Calculated properties

| crystal | symmetry | theory | K0 [GPa] |
|---|---|---|---|
| Au₂NiSb₆ | #162 | PET-OMat-S (machine-learned potential) | 73 |
| SrCaTe4 | P4/nbm | vdW-DF2 | 32 |
| KLi2SbSe4 | I-42m | DFT-PBEsol | 23 |
| AuCu₃Ni₁₀Ir₂ | #47 | SevenNet-l3i5 (machine-learned potential) | 198 |
| AlIn₂Zr₃ | #123 | SevenNet-0 (machine-learned potential) | 96 |
| Ca2V2O7 | C2/m | MACE-MPA-0 (machine-learned potential) | 72 |
| Ni₂Pt₃Pd₃Co₄ | #1 | SevenNet-l3i5 (machine-learned potential) | 200 |
| Y5P4Sb | R-3m | DFT-PBEsol | 86 |